Simulation summary

| Compound | Space group | System | Functional | Remark | Result | observed |
|---|---|---|---|---|---|---|
| Cl2KTl | R3m | (11-20)-oriented surface, film thickness 8.7 Å | r2SCAN meta-GGA | - | calculated band gap 4.25 eV | - |
| GaAl3Sb4 | Amm2 | Te substituting for Sb (next to 4 Al), 1 in 16 | r2SCAN meta-GGA | - | substitution energy 0.58 eV | - |
| HgSSeZn | Cm | - | DFT (PBEsol) | - | formation energy -0.43 eV per atom | - |
| Ga3BN4 | P-43m | - | DFT (PBEsol) | - | calculated band gap 2.52 eV | - |
| IrCoCu2Al6 | P3m1 | - | r2SCAN meta-GGA | - | lattice constant a 4.096 Å; lattice constant c 10.04 Å | - |
| Hf2N5TiZr2 | I4mm | neutral antisite zirconium on the hafnium sublattice (Zr_Hf) (site 1 of 2), supercell size: 50 atoms | r2SCAN meta-GGA | - | mean outward shift of the defect site's first shell of neighbours 0.044 Å; largest shift of a host atom 0.055 Å | - |
| AgAl3Ni2 | P3m1 | - | r2SCAN meta-GGA | - | lattice constant a 2.778 Å; lattice constant c 12.39 Å | - |
| Zr3PtPd2Al3 | P-62m | (10-10) surface, 17.9 Å film | DFT (PBEsol) | - | surface energy 2.08 J/m² | - |
| CsVI3 | P63/mmc | (10-10) surface, 20.7 Å film | r2SCAN meta-GGA | not the ground state | surface energy 0.09 J/m² | - |
| Al3As4Ga2P | Imm2 | (010)-oriented surface, film thickness 8.0 Å | r2SCAN meta-GGA | - | calculated band gap 1.45 eV | - |
| Br2HTl | I4/mcm | - | HSE06 hybrid DFT | - | calculated band gap 3.44 eV | - |
| AlPt2Y | R-3m | - | rev-vdW-DF2 | - | density of states within about 0.2 eV of the Fermi level 0.479 states/eV per atom; mean Fermi velocity 6.284 10⁵ m/s | - |
| Ca4ScTe8Y3 | R-3m | tantalum-on-yttrium substitution (Ta_Y), substitution level 1/6 | mBEEF | - | density of states within about 0.4 eV of the Fermi level 0.368 states/eV per atom | - |
| TaW3S2Se6 | P-6m2 | - | mBEEF | doubtful: it includes the strain energy of another functional's geometry | formation energy -0.58 eV per atom | - |
| Mg4CuO5 | I4/mmm | (110) surface, 8.4 Å film | r2SCAN meta-GGA | - | surface energy 0.95 J/m² | - |
| Au6Ge5In2Sn3Sr4 | Fmm2 | - | optPBE-vdW | - | density of states within about 0.4 eV of the Fermi level 0.324 states/eV per atom; energy of mixing from Sr2InAu3Sn4 and Sr2InAu3Ge4 in the P-4m2 structure 2.679 meV/atom | - |
| Ag3C6FeN6 | P-31m | phosphorus-on-carbon substitution (P_C), substitution level 1/12 | HSE06 hybrid DFT | - | net spin moment of the cell 1 μB; largest spin moment on one atom 0.982 μB | - |
| Sc2Hf2Ir3 | R-3m | Pd substituting for Ir (11-fold site), 1 in 21 | TM | doubtful: it includes the strain energy of another functional's geometry | substitution energy 0.79 eV | - |
| Sc5CoAg4 | P4/mmm | (110) surface, 4.6 Å film | r2SCAN+rVV10 | doubtful | magnetic moment 0.05 μB per atom | - |
| AsIn2P | P1 | neutral antisite phosphorus on the arsenic sublattice (P_As) (site 2 of 2), supercell size: 32 atoms | DFT (PBEsol) | - | calculated gap between filled and empty levels 0.090 eV | - |
| Hf2InN | R3m | (11-20) surface, 4.8 Å film | r2SCAN meta-GGA | - | surface energy 1.78 J/m² | - |
| FePd5Au2 | I4/mmm | Cr substituting for Fe, 1 in 4 | DFT (PBEsol) | doubtful | net spin moment of the cell 0.405 μB | - |
| AlSiTa4 | I422 | tungsten-on-tantalum substitution (W_Ta), substitution level 1/16 | HSE06 hybrid DFT | - | density of states within about 0.4 eV of the Fermi level 0.460 states/eV per atom | - |
| rutile SnO2 | P42/mnm | Ir substituting for Sn, 1 in 8 | r2SCAN meta-GGA | - | calculated widest gap near the Fermi level 0.443 eV; calculated gap between filled and empty levels 0.443 eV | undoped SnO2 (tetragonal, P42/mnm): band gap = 3.6 eV |
| CMoTi | I4_1md | (110)-oriented surface, film thickness 6.0 Å | DFT (PBEsol) | - | density of states within about 0.2 eV of the Fermi level 0.645 states/eV per atom | - |
| Cu2GeO4 | C2/c | iron-on-germanium substitution (Fe_Ge), substitution level 1/4 | HSE06 hybrid DFT | doubtful: a hybrid seldom loses a moment, so this one has probably kept a false state from its start | calculated widest gap near the Fermi level 2.217 eV; calculated gap between filled and empty levels 0.478 eV; net spin moment of the cell 0.000 μB; largest spin moment on one atom 3.786 μB | - |
| Ti4Ta3NbC8 | P-1 | neutral Ti vacancy (site 2 of 2), 32-atom cell | HSE06 hybrid DFT | - | density of states within about 0.4 eV of the Fermi level 0.185 states/eV per atom | - |
| S4Se4TaW3 | Pm | niobium-on-tungsten substitution (Nb_W) (site 3 of 3), substitution level 1/6 | GFN1-xTB (tight binding) | - | density of states within about 0.4 eV of the Fermi level 0.531 states/eV per atom | - |
| I4Mn | P-1 | iron-on-manganese substitution (Fe_Mn), substitution level 1/6 | BEEF-vdW | doubtful: it relaxed to a cell whose proportions differ from the given one's by over 8% | calculated gap between filled and empty levels 0.053 eV | - |
| tetragonal O3PbTi | P4mm | silicon-on-oxygen substitution (Si_O) (1-fold site), substitution level 1/18 | MGGAC | - | net spin moment of the cell 2.002 μB; largest spin moment on one atom 0.400 μB | - |
| MoTa2W9 | - | (10-10) slab, ~8 Å slab cut parallel to {211} of the cubic parent structure, with Nb occupying the outermost W sites | DFT (PBEsol) | doubtful | density of states within about 0.2 eV of the Fermi level 0.825 states/eV per atom | - |
| Ag2GeMgS4 | I-4 | - | HISS | - | calculated band gap 2.98 eV | - |